When Nb4Ta3Mo2 [P-3m1, No. 164] is calculated with HSE06 hybrid DFT, the density of states within about 0.2 eV of the Fermi level is 0.859 states/eV per atom.
When LaHS2 [P21/m] (-3% uniaxial strain along [100]) is calculated with HISS (remark: without LO-TO splitting), the highest zone-center phonon frequency is 2784 cm-1.
When V8SiGe3 [P422] (on the lattice of Mo8SiGe3) is calculated with r2SCAN meta-GGA, the density of states within about 0.4 eV of the Fermi level is 1.022 states/eV per atom.
When Ba2CdH6 [Fm-3m, No. 225] is calculated with optB88-vdW, the bulk modulus is 41 GPa.